Calculated properties

[r2SCAN+U] monoclinic Co1 F6 K2 Pd1 (P2_1/c): calculated least direct gap = 2.34 eV
[r²SCAN] orthorhombic Co1 Hf1 Si1 (Pnma): volume = 14.3 Å³ per atom